1. RbCl2 (I4/mmm), F substituting for Cl (6-fold site), 1 in 20: r2SCAN+rVV10 substitutional energy -1.1 eV
2. In2Ru8Sc5Hf (P2/m): HSE06 mean atomic volume 16 Å3/atom
3. BaY3Ru (P63/mmc): r2SCAN+rVV10+SOC density of states within about 0.2 eV of the Fermi energy 0.962 states/eV per atom
4. InCu3 (I4/mmm), (1 0 0) face, 9.5 Å film: r²SCAN mean distance to the closest neighbouring atom 2.601 Å, distance between the top and bottom atomic planes of the slab 8.097 Å, closest atom–atom distance 2.498 Å
5. Tl3NaBr4 (Cmmm), neutral missing Tl atom (site 1 of 2), 32-atom cell: HSE06 calculated gap between the highest occupied and lowest unoccupied levels 0.000 eV
6. Ga2Co (Fm-3m): r²SCAN density of states within about 0.4 eV of the Fermi energy 0.601 states/eV per atom
7. CuBC4N4 (P-43m), Re substituting for Cu, 1 in 4: MACE-MPA-0 (machine-learned potential) substitutional energy 2.9 eV
8. ordered Na0.25Li0.75AuBr2 (R-3m): vdW-DF2 hole effective mass m_h* harmonically averaged over directions 1.473 m_0
9. SnTaS3Se (P3m1), Cl dopant on a S site (site 2 of 3), 1 in 12: r2SCAN+D3(BJ)-ATM substitutional energy 0.1 eV
10. Zn3Cd2MgTe6 (Pm), neutral missing Te atom (site 4 of 6), 24-atom cell, from the pure elements: rMS-RPBEl (remark: doubtful: it includes the strain energy of another functional's geometry) formation enthalpy 2.5 eV
11. Al2NP (R3m), O dopant on a P site, 1 in 7: r2SCAN+D3(BJ)-ATM calculated maximum gap around the Fermi energy 0.539 eV, calculated gap between the highest occupied and lowest unoccupied levels 0.000 eV
12. Au2PtY (I-4m2), neutral missing Pt atom, 36-atom cell: r2SCAN+SOC density of states within about 0.4 eV of the Fermi energy 0.350 states/eV per atom
13. Bi2Ba (I4_1/amd): MACE-MPA-0 (machine-learned potential) Voigt–Reuss–Hill shear modulus 4.91 GPa, VRH Young's modulus 14.05 GPa, elastic constant C11 42.67 GPa, elastic constant C12 26.74 GPa, elastic constant C13 31.83 GPa, elastic constant C33 37.04 GPa
14. Y3PtAl3Ge2 (P-62m), (10-10) surface, 18.0 Å film: HSE06 work function 2.9 eV
15. PbPo (Fm-3m), (001) surface, 16.4 Å film: HSE12s electron affinity (EA) 4.0 eV
16. ordered PbSe0.375S0.625 (P2/m): PET-MAD-S 1.6 (machine-learned potential) formation energy -0.7 eV/atom